TiVO4(010) slab (Imm2), 5.6 Å thick film; DFT-r2SCAN; electron affinity χ: 4.67 eV
La4Pd2Ag5 (P-1), neutral Ag-site vacancy (VAg) (site 3 of 3), 33-atom simulation cell; HSE03; DOS within ~0.4 eV of EF: 0.623 states/eV per atom